Simulation summary

r2SCAN+U fit to orders predicts that LiCoFeO₃ (C2/c) has a Curie-Weiss temperature by the fit to orders of -315 K.

r2SCAN gives PaU₂Se₃S₃ (P6̄2m) a net moment of 0.6 μB/atom.

r2SCAN gives ZrMoRu₂ (Fm3̄m) a volume of 16 Å³/atom.

r2SCAN gives BaScCu₂P₂ (P3̄m1) a density of 5.42 g/cm³, a cohesive energy of 4.36 eV/atom and a states at Fermi level of 0.556 per eV per atom.

r2SCAN+rVV10 gives vacancy-ordered double perovskite Rb2HfCl6 (Fm-3m) an energy of formation of -2.4 eV/atom.

r2SCAN+U predicts that Na3VF6 (P21/c) (remark: the magnetic order is undecided) has a largest atomic moment of 1.54 μB, a magnetisation of 0.19 T and a lead of parallel spins over the best other order of 0.0 meV per magnetic atom.

r2SCAN gives parkerite-type Rh₃Bi₂Se₂ a density of 9.90 g/cm³, an energy above competing phases of 41 meV/atom, a cohesive energy of 4.07 eV/atom and a states at Fermi level of 0.40 per eV per atom.

PBEsol+DMFT at 600 K, paramagnetic gives Rb2Fe(SO4)F2 (P21/m) (double counting: following, kelvin: 600) a paramagnet's gap by DMFT of 4.9 eV, a paramagnet's largest lasting local moment along one axis by DMFT of 3.9 μB and a largest instantaneous local moment along one axis by DMFT of 3.92 μB.